Crystal, Symmetry, Case, Method, Result
Au₄LaMg₂Zn(112̄0) surface, "R3̄m, rhombohedral", 9.0 Å thick layer, GGA-PBEsol, electronic DOS in a window of about ±0.2 eV centered on the Fermi energy 0.576 states/eV per atom
Sr6Hg4SnGe3, C2, -, GGA-PBEsol, heat of formation -0.54 eV atom⁻¹
Mo₄NbSSe₉, "Cm, monoclinic", "2D form, 1-layer slab", HSE12s, computed bandgap 0.00 eV
Co₂CuPt₃(101) surface, "P4/mmm, tetragonal", 5.2 Å thick layer, HSE, computed bandgap 0.00 eV